First-principles data

* Nb4Co4Si3Ge (P-43m, #215): DFT-PBEsol longitudinal acoustic velocity (polycrystalline average) 7.010 km s⁻¹, aggregate shear-wave velocity VS 3.934 km s⁻¹, elastic Debye temperature θD 534.0 K
* RbSrCl2Br (P4/mbm), (100) surface, 11.4 Å film: PBEsol+D3(BJ) ionization energy 6.6 eV
* zirconium platinum silicide (ZrPtSi) (P6_3mc, #186): HSE12s D(E) averaged from about 0.2 eV below to about 0.2 eV above EF 0.190 states/eV per atom
* intermetallic ZnSn2 (Fm-3m, #225), neutral tin self-interstitial, 24-atom simulation cell: r²SCAN+SOC (remark: doubtful) D(E) averaged from about 0.4 eV below to about 0.4 eV above EF 0.447 states/eV per atom
* rubidium hexatitanate (C2/m, #12), neutral oxygen vacancy (site 6 of 7), 42-atom simulation cell: DFT-HSE06 mean outward displacement of first-shell atoms from the defect site 0.017 angstrom, largest displacement of a host atom 0.108 angstrom
* SrSiO3 (Pm-3m), Pt substituting for Si, 1 in 8: DFT-r2SCAN theoretical largest gap near EF 2.244 eV, theoretical gap between the highest occupied and lowest unoccupied levels 2.244 eV
* Tl3SeF (P21/m), (010) surface, 8.5 Å film: AM05 theoretical minimum direct energy gap 1.774 eV
* tetragonal WO3 (P4/ncc), Au substituting for W, 1 in 8: DD-RSH-CAM (remark: doubtful: the run may have ended in a false, metastable or unconverged electronic or spin state) theoretical largest gap near EF 1.213 eV, theoretical gap between the highest occupied and lowest unoccupied levels 0.000 eV [measured: undoped WO3 (phase not stated): band gap 2.8 eV (orthorhombic)]
* SrLaBiZrO6 (R3, #146): DFT-r2SCAN K0 87 GPa
* SrLaCa2Au4Ga4 (C2/m): SevenNet-0 (machine-learned potential) ΔEf -0.7 eV per atom
* intermetallic TaNbMo2 (Pmmm, #47), neutral tantalum-on-molybdenum antisite (next to 4 Mo and 4 Ta), 32-atom host supercell, chemical potentials taken from the elemental phases: DFT-HSE06 (remark: doubtful: it includes the strain energy of another functional's geometry) defect formation enthalpy ΔHf 0.1 eV
* hafnium zirconium niobium nitride (Hf3ZrNb2N6) (P-6m2, #187), neutral hafnium vacancy (site 1 of 2), 48-atom simulation cell: DFT-r2SCAN mean outward displacement of first-shell atoms from the defect site 0.074 angstrom, largest displacement of a host atom 0.081 angstrom
* intermetallic ScW(101) surface (P4/nmm, #129), 11.8-Å-thick slab: HISS theoretical bandgap 0.0 eV
* Cd2Zn4S3Se3 (Pmm2, #25), selenium-site bismuth (site 2 of 3), 1 in every 6 substituted: DFT-r2SCAN unit cell dimension a 3.994 angstrom, cell parameter along the b axis 4.012 angstrom, cell parameter along the c axis 17.67 angstrom, average of the 4 shortest interatomic distances from the doping site 2.647 angstrom, volume change per atom 2.642 %
* sodium calcium lutetium hydride (NaCaLuH6) (P-6, #174), neutral calcium-on-lutetium antisite, 54-atom simulation cell: DFT-HSE06 theoretical largest gap near EF 4.210 eV, theoretical gap between the highest occupied and lowest unoccupied levels 0.000 eV
* potassium copper telluride (KCuTe) (P6_3/mmc, #194), (11-20) face, 11.0-Å-thick slab: HSE12s ionization energy 4.6 eV